{"compound": "sapphire (Al2O3)", "system": "Os incorporated on the Al sublattice (Os(Al)), charge +2, spin 3/2, about C3 symmetry, nucleus: O with 4 Al at 1.79 to 1.98 Å, 3.81 Å from the atom with the most spin, mean of 3 alike", "method": "r2SCAN on HSE06 geometries", "remark": "in a test radical the isotropic part was over 25% off the all-electron value", "isotropic ¹⁷O HFCC [MHz]": -1.30, "anisotropic part b of the ¹⁷O hyperfine interaction (A∥ = a_iso + 2b) [MHz]": -0.50}
{"compound": "m-HfO2", "system": "Nb–F defect pair (Nb(Hf)–F(O)), charge -1, spin 1/2, on the O site with 3 Hf at a mean 2.08 Å, about C1 symmetry, nucleus: O with 3 Hf at 2.12 to 2.20 Å and 1 Nb at 2.28 Å, 2.28 Å from the atom with the most spin", "method": "r2SCAN on HSE06 geometries", "remark": "this charge is never the stable one; in a test radical the isotropic part was over 25% off the all-electron value", "isotropic ¹⁷O HFCC [MHz]": -2.20, "anisotropic part b of the ¹⁷O hyperfine interaction (A∥ = a_iso + 2b) [MHz]": -3.61}